First-principles data

* PdAu8, film, in (110) orientation,, about 12 Å thick ({100} on the underlying cubic axes), with Li for the outermost Au: HSE computed band gap 0.00 eV
* NbMo2(110) surface (I4/mmm, No. 139), 9.0 Å film: HISS computed band gap 0.00 eV
* Ta3Mn(110) surface (P4/mmm, No. 123), 6.6 Å film: r²SCAN computed band gap 0.00 eV
* MgGa5 (C2/m): HSE computed band gap 0.00 eV
* BaYAgSSe2 (Cmcm): RS-DDH computed band gap 2.37 eV
* Sr2TeBr2 (R-3m, No. 166), two-dimensional (2D) nanosheet, 2 layers: HSE06+D3 (remark: doubtful: the cell may not be fully relaxed) computed band gap 3.73 eV
* KMg2Cd2As3 (R-3m, No. 166): SOGGA (remark: doubtful: the gap is so narrow that the bands may be crossed or inverted) computed band gap 0.08 eV
* YMnSiN, film, in (100) orientation,, about 7 Å thick (on the ordered crystal's own axes), with Co for the outermost Mn: LDA computed band gap 0.00 eV
* VFe4AlSi2(11-20) surface (R-3m, No. 166), 3.9 Å film: r²SCAN (remark: doubtful) computed band gap 0.00 eV
* SrTiN2, film, in (100) orientation,, about 10 Å thick, with Hf for the outermost Ti: HSE computed band gap 2.12 eV
* Ga4Al2AsSb5(100) surface (C2, No. 5), 12.8 Å film: r²SCAN computed band gap 0.72 eV
* ZrS2 (Fd-3m, No. 227): evGW0@r2SCAN computed band gap 1.48 eV; vs experiment: ZrS2 (P-3m1): band gap = 1.82 eV